Calculated properties

Calculations on the reaction Ni(iPr-amd)2* → Ni(CH3CH(CH3)NC(CH3)NC(CH3)CH3)(iPr-amd)* + H* on Al/Ni-terminated NiAl(110) precovered with 12.2 Al per nm² (1.64 nm² cell, iPr-amd: N,N'-diisopropylacetamidinate) with r²SCAN+rVV10//rev-vdW-DF2 (remark: the same calculation in rev-vdW-DF2 missed its lab check on clean surfaces' barriers; the surface itself rearranges) yield an ETS relative to the gas-phase reactant of -2.26 eV.